When a Ge atom (bonded to 4 Si at 2.37 to 2.40 Å; 2.5 Å into the Si0.75Ge0.25 from the interface) in a stack of SiO₂/Si₀.₇₅Ge₀.₂₅(001) with the substrate at its relaxed lattice constant is calculated with HSE06 (remark: one small model of the interface; the alloy is an ordered stand-in), the intrinsic-atomic-orbital (IAO) charge of Ge (ground state) is -0.18 e.
When a Ge atom (bonded to 4 Ge at 2.46 to 2.51 Å; 1.7 Å into the Ge from the interface) in a stack of HfO2 on Ge(001) is calculated with HSE06 (remark: one small model of the interface), the intrinsic-atomic-orbital (IAO) charge of Ge (ground state) is -0.10 e.
We ran HSE06 on a Ge atom (bonded to 4 Ge at 2.42 Å; 8.0 Å into the Ge from the interface) in a stack of pseudomorphic Ge on Si(001) (remark: one small model of the interface) and found that its intrinsic-atomic-orbital (IAO) charge of Ge (ground state) is 0.00 e.
We ran HSE06 on a Ge atom (bonded to 2 O at 1.72 to 1.96 Å and 2 Ge at 2.56 to 2.58 Å; 0.1 Å into the Ge from the interface) in a stack of Al2O3 on Ge(001) (remark: one small model of the interface) and found that its intrinsic-atomic-orbital (IAO) charge of Ge (ground state) is 0.90 e.
We ran HSE06 on a Ge atom (bonded to 1 O at 1.79 Å and 3 Ge at 2.45 to 2.46 Å; 0.9 Å into the Ge from the interface) in a stack of GeO₂ on (110)-oriented Ge (remark: one small model of the interface) and found that its intrinsic-atomic-orbital (IAO) charge of Ge (ground state) is 0.41 e.
When a Ge atom (bonded to 1 O at 1.80 Å, 1 Si at 2.38 Å and 2 Ge at 2.44 to 2.54 Å; 0.6 Å into the Ge from the interface) in a stack of SiO₂ on (001)-oriented Ge is calculated with HSE06 (remark: one small model of the interface), the intrinsic-atomic-orbital (IAO) charge of Ge (ground state) is 0.43 e.